Calculated properties

We ran r2SCAN meta-GGA on MgRuTeO6 (space group P42nm) and found that its Bader partial charge averaged over Mg sites is 1.77 e, its Bader partial charge averaged over Ru sites is 1.96 e, its Bader partial charge averaged over Te sites is 3.36 e and its Bader partial charge averaged over O sites is -1.18 e. We ran r²SCAN+rVV10 on RbAmSe2 (space group R-3m) and found that its size of the spin moment per americium atom with spin-orbit interaction included is 5.80 μ_B and its net spin magnetisation including spin-orbit coupling is 5.85 μB per formula unit.